{"formula": "product complex of the gas-phase ligand exchange Ru(CH2CHCH2)2(cod) + SiH2Cl2 → Ru(CH2CHCH2)(cod)Cl + SiH2ClCH2CHCH2", "case": "singlet; cod: 1,5-cyclooctadiene", "xc": "PW6B95-D3(BJ)//ωB97X-D3(BJ)", "remark": "not checked against measurements", "relative enthalpy ΔH at 298 K (isolated reactants taken as zero) [kJ/mol]": 7.4}
{"formula": "the reactant complex of the gas-phase protolysis Ga(NH2)F2 + NH3 → Ga(NH2)2F + HF", "case": "singlet", "xc": "PW6B95-D3(BJ)//ωB97X-D3(BJ)", "remark": "not checked against measurements", "relative enthalpy ΔH at 298 K (isolated reactants taken as zero) [kJ/mol]": -114.2}